DFT results

HSE06 run on HfO4Ti (#2) finished: theoretical smallest valence-to-conduction band separation at the same k-point = 5.10 eV, calculated density = 7.43 g/cm³, energy relative to the most stable decomposition products = 26 meV per atom; vs experiment: HfO4Ti (Pbcn): density 7.21 g/cm³
HSE06 run on IrO4Ta (#109) finished: theoretical smallest valence-to-conduction band separation at the same k-point = 2.52 eV
HSE06 run on OsSSe (#198) finished: theoretical smallest valence-to-conduction band separation at the same k-point = 1.21 eV, theoretical E_g^SOC = 0.72 eV, calculated density = 10.40 g/cm³, energy relative to the most stable decomposition products = 21 meV per atom
HSE06 run on O4Sn2Th (#139) finished: theoretical smallest valence-to-conduction band separation at the same k-point = 2.26 eV
r2SCANh run on GaMo2TaTe3 (#11) finished: theoretical smallest valence-to-conduction band separation at the same k-point = 0.45 eV, calculated density = 7.49 g/cm³, energy relative to the most stable decomposition products = 125 meV per atom
HSE06 run on As7MoRe2 (#139) finished: theoretical smallest valence-to-conduction band separation at the same k-point = 1.51 eV
HSE06 run on Ag2ZnSiS4 (Pc) finished: theoretical smallest valence-to-conduction band separation at the same k-point = 3.04 eV, theoretical E_g^SOC = 2.92 eV, calculated density = 4.29 g/cm³, energy relative to the most stable decomposition products = -20 meV per atom; vs experiment: optical gap 3.28 eV, band gap 3.28 eV (monoclinic, direct), density 4.366 g/cm³ (monoclinic, calculated from X-ray cell)
r2SCAN0 run on B2CCa3N6Na2 (#134) finished: theoretical smallest valence-to-conduction band separation at the same k-point = 4.19 eV, calculated density = 2.48 g/cm³, energy relative to the most stable decomposition products = 24 meV per atom
HSE06 run on BiS6Y3 (#11) finished: theoretical smallest valence-to-conduction band separation at the same k-point = 2.63 eV, theoretical E_g^SOC = 2.07 eV, calculated density = 4.65 g/cm³, energy relative to the most stable decomposition products = 31 meV per atom
HSE06 run on NH4KC2O4·H2O (P-1) finished: theoretical smallest valence-to-conduction band separation at the same k-point = 5.22 eV
HSE06 run on Ac4O12Ti3 (#139) finished: theoretical smallest valence-to-conduction band separation at the same k-point = 2.58 eV, theoretical E_g^SOC = 2.34 eV
HSE06 run on Sc2TeS2 (Fdd2) finished: theoretical smallest valence-to-conduction band separation at the same k-point = 1.34 eV, theoretical E_g^SOC = 1.13 eV
HSE06 run on H2O4RhTl (#15) finished: theoretical smallest valence-to-conduction band separation at the same k-point = 2.59 eV
HSE06 run on H2O4Sr3 (#166) finished: theoretical smallest valence-to-conduction band separation at the same k-point = 5.24 eV
HSE06 run on BaSb2Te4 (#166) finished: theoretical smallest valence-to-conduction band separation at the same k-point = 0.74 eV, theoretical E_g^SOC = 0.46 eV
HSE06 run on CuHf2V6O18 (P-1) finished: theoretical smallest valence-to-conduction band separation at the same k-point = 2.72 eV, calculated density = 4.88 g/cm³, energy relative to the most stable decomposition products = 37 meV per atom